DFT results

DFT-r2SCAN run on O vacancy with added H near the interface of SiO2 on the polar faces of GaN, a-SiO2/GaN(0001) Ga-face, interface 1, 0.7 Å into the a-SiO2 (remark: one site in one model; a metastable level in HSE06; the same calculation in HSE06 missed its lab check) finished: defect transition level (+1/0) above EV of GaN = 2.13 eV
DFT-r2SCAN run on vacant N site near the boundary between Al2O3 and GaN(0001), 0.9 Å deep in GaN from interface 2, the N-polar (000-1) face of GaN in contact with Al2O3, coordinated by 1 Al and 3 Ga (remark: one site in one model; a metastable level in HSE06; not converged with the cell's size; the same calculation in HSE06 missed its lab check) finished: defect transition level (+3/+2) above EV of GaN = 0.23 eV
DFT-r2SCAN run on N vacancy near the pseudomorphic Al0.25Ga0.75N/GaN(0001) interface, 3.5 Å from interface 1 into the Al0.25Ga0.75N facing the Ga-polar (0001) face of GaN, bonded to 1 Al plus 3 Ga (remark: one site in one model; the same calculation in HSE06 missed its lab check) finished: defect transition level (+3/+1) above EV of GaN = 0.06 eV
DFT-r2SCAN run on an N vacancy near the interface of Si3N4 on the polar faces of GaN, 5.5 Å into the amorphous Si3N4 from interface 1, the Ga face, (0001), of GaN against Si3N4, at a site bonded to 3 Si (remark: one site in one model; includes a wider rearrangement of the stack; the defect moves or rebonds away from this site; not converged with the cell's size; the same calculation in HSE06 missed its lab check) finished: defect transition level (+1/-1) above EV of GaN = 1.86 eV